{"formula": "a-SiO2 with a low mass density", "case": "one Ne atom, lowest-energy site in one cell, centered 3 Å from the nearest atom of the pristine glass, shortest contact Ne–O 3.01 Å", "xc": "PBE0-D3(BJ) on r2SCAN+rVV10 geometries", "remark": "not checked against measurements; the glass is a bond-switching model", "solution energy (from the free gas, negative if bound) [eV]": -0.08}
{"formula": "niobium nitride (Nb4N3)", "sg": "I4/mmm, no. 139", "case": "Cu substitutional on N, lowest-energy inequivalent site", "xc": "RPBE on r2SCAN geometries", "remark": "not checked against measurements", "solution energy (against bulk Cu and N2) [eV]": 5.09}
{"formula": "intermetallic TiAl3", "sg": "I4/mmm, no. 139", "case": "Co substitutional on Ti", "xc": "DFT (r2SCAN)", "remark": "not checked against measurements", "solution energy (against bulk Co and bulk Ti) [eV]": 1.53}
{"formula": "aluminum interstitial in amorphous SiOCN with 11% hydrogen", "case": "total charge +1, E_F halfway between the band edges, sample mean over cells with the metal at each cell's lowest-energy site", "xc": "HSE06 on r2SCAN geometries", "remark": "not checked against measurements; the glass is a bond-switching model", "solution energy (against a free Al atom) [eV]": -3.03}
{"formula": "titanium silicide (TiSi2)", "sg": "Fddd, no. 70", "case": "Pd substitutional on Si", "xc": "DFT (r2SCAN)", "remark": "not checked against measurements", "solution energy (against bulk Pd and bulk Si) [eV]": 1.15}
{"formula": "amorphous phase of Zr2Al2O7", "case": "one H2O molecule, lowest-energy site in one cell, centered 2.37 Å from the nearest atom of the pristine glass, shortest contact H–O 1.56 Å", "xc": "rev-vdW-DF2 on r2SCAN+rVV10 geometries", "remark": "not checked against measurements; a learned potential made the glass; for the intact gas, which may also react with the glass", "solution energy (from the free gas, negative if bound) [eV]": -0.48}
{"formula": "amorphous phase of Ta2O5", "case": "one H2O molecule, lowest-energy site in one cell, centered 2.08 Å from the nearest atom of the pristine glass, shortest contact H–O 1.52 Å", "xc": "rev-vdW-DF2 on r2SCAN+rVV10 geometries", "remark": "not checked against measurements; a learned potential made the glass; for the intact gas, which may also react with the glass", "solution energy (from the free gas, negative if bound) [eV]": -1.05}
{"formula": "amorphous phase of Si4O5N2", "case": "one H2 molecule, lowest-energy site in one cell, centered 2.76 Å from the nearest atom of the pristine glass, shortest contact H–O 2.45 Å", "xc": "PBE0-D3(BJ) on r2SCAN+rVV10 geometries", "remark": "not checked against measurements; a learned potential made the glass", "solution energy (from the free gas, negative if bound) [eV]": -0.14}
{"formula": "organosilica glass (SiCOH) with equimolar CH3 and Si (model composition Si22C22O33H66)", "case": "one H2 molecule, at the minimum-energy site of one simulation cell, centre 2.37 Å from the closest atom of the guest-free glass, closest contact H···H = 2.50 Å", "xc": "rev-vdW-DF2 on r2SCAN+rVV10 geometries", "remark": "not checked against measurements; the glass is a bond-switching model", "solution energy (from the free gas, negative if bound) [eV]": -0.10}
{"formula": "tantalum aluminum carbide (Ta2AlC)", "sg": "P6_3/mmc, no. 194", "case": "Co substitutional on Ta", "xc": "DFT (r2SCAN)", "remark": "not checked against measurements", "solution energy (against bulk Co and bulk Ta) [eV]": 2.27}
{"formula": "additional tin atom in the amorphous Al2O3 matrix", "case": "total charge +2, E_F halfway between the band edges, sample mean over cells with the metal at each cell's lowest-energy site", "xc": "DFT (r2SCAN)", "remark": "not checked against measurements; a learned potential made the glass", "solution energy (against bulk Sn) [eV]": 1.28, "solution energy (against a free Sn atom) [eV]": -1.84}
{"formula": "titanium nitride (TiN)", "sg": "Fm-3m, no. 225", "case": "Na interstitial", "xc": "DFT (r2SCAN)", "remark": "not checked against measurements", "solution energy (against bulk Na) [eV]": 9.87}